Simulation summary

| Compound | Symmetry | System | Method | Remark | Result |
|---|---|---|---|---|---|
| As2Se3 | C2/m | Au substituting for As (6-fold site), 1 in 12 | r²SCAN | doubtful: it includes the strain energy of another functional's geometry | substitution energy E_sub 0.3 eV |
| tetragonal Zr₂Ti₂CrN₅(110) surface | I4mm | 4.4 Å thick film | PET-OMat-S (machine-learned potential) | not the ground state | surface energy γ 1.0 J m⁻² |
| tetragonal RhCu₄Ag₄ | I4/mmm | - | GGA-PBEsol | - | DOS within ~0.4 eV of EF 0.459 states/eV per atom; shear modulus (VRH average) 45.41 GPa; Hill-averaged Young's modulus 123.9 GPa; elastic constant C11 243.6 GPa; elastic constant C12 82.24 GPa; elastic constant C13 129.8 GPa |
| orthorhombic NbTi₃O₈ | Pmm2 | nitrogen atom occupying an oxygen lattice site (site 2 of 6), 1 of 16 replaced | HSE | doubtful: it includes the strain energy of another functional's geometry | substitution energy E_sub 2.7 eV |